## the transition state of the gas-phase ligand exchange Ru(CH3)Cp(CO)2 + Zn(C2H5)2 → Ru(C2H5)Cp(CO)2 + Zn(C2H5)(CH3), singlet path
ωB97X-D3(BJ) results
forming Zn–C bond length: 2.04 Å
Zn–C Mayer bond order (forming bond): 0.79